ScIrSi3 in I4mm; r2SCAN; states at the Fermi level 0.27 per eV per atom
La2PdGe3 in #25; r2SCAN; states at the Fermi level 0.32 per eV per atom
LiScPd2 in #123; r2SCAN; states at the Fermi level 0.33 per eV per atom
ZrAt2Br in Cmcm; r2SCAN+rVV10; states at the Fermi level 0.25 per eV per atom
BaSrPt4 in F-43m; r2SCAN; states at the Fermi level 0.63 per eV per atom
Zr3Pd2Al4 in #12; r2SCAN; states at the Fermi level 0.67 per eV per atom
TiCrSi4 in #3; r2SCAN; states at the Fermi level 0.33 per eV per atom
MgPt6Zn5 in #71; r2SCAN; states at the Fermi level 0.22 per eV per atom
Rb2NaCdF6 in Fm-3m; r2SCAN; states at the Fermi level 0.61 per eV per atom
Y2CrMnSi2C in Cm; r2SCAN; states at the Fermi level 0.24 per eV per atom
Sc2V4Co3C3 in #15; r2SCAN; states at the Fermi level 0.51 per eV per atom
KRuP in #129; r2SCAN+rVV10; states at the Fermi level 0.34 per eV per atom
Mg6PdAu5 in #71; r2SCAN; states at the Fermi level 0.28 per eV per atom
La2Pt3Ga4Al in P-4m2; r2SCAN; states at the Fermi level 0.55 per eV per atom
KMo6S8 in R-3; r2SCAN; states at the Fermi level 0.52 per eV per atom
ErAuIn in #189; r2SCAN; states at the Fermi level 0.32 per eV per atom
VFe4Ga3 in Fmmm; r2SCAN; states at the Fermi level 0.39 per eV per atom
Ba2Mg2Ga in C2/c; r2SCAN; states at the Fermi level 0.55 per eV per atom
Cu2Ge in #189; r2SCAN; states at the Fermi level 0.27 per eV per atom
Ag4Au3Zn4 in #44; r2SCAN; states at the Fermi level 0.24 per eV per atom
V6CoIr5 in C2/m; r2SCAN; states at the Fermi level 0.52 per eV per atom
Cr2Co3Ir3 in #38; r2SCAN; states at the Fermi level 0.83 per eV per atom
WNi4Pt4 in #139; r2SCAN; states at the Fermi level 1.00 per eV per atom
TiTaInC in #164; r2SCAN; states at the Fermi level 0.31 per eV per atom
BaZn2In2 in #129; r2SCAN; states at the Fermi level 0.41 per eV per atom
Ba3Sr2Pd3 in Cm; r2SCAN; states at the Fermi level 0.61 per eV per atom
Nb6FeCu in #139; r2SCAN; states at the Fermi level 0.96 per eV per atom
SrPd2Ge in Pmmn; r2SCAN; states at the Fermi level 0.41 per eV per atom
Ba4RhAu in #14; r2SCAN; states at the Fermi level 0.39 per eV per atom
Ag2In8Sn3 in #12; r2SCAN; states at the Fermi level 0.37 per eV per atom
Mn2TiSi in #123; r2SCAN; states at the Fermi level 0.62 per eV per atom
Cu19Ge16 in #1; r2SCAN; states at the Fermi level 0.35 per eV per atom